{"formula": "1T-NiTe2", "xc": "PBE+D3", "remark": "D3 may have made this false", "magnetic moment [μB per atom]": 0.0}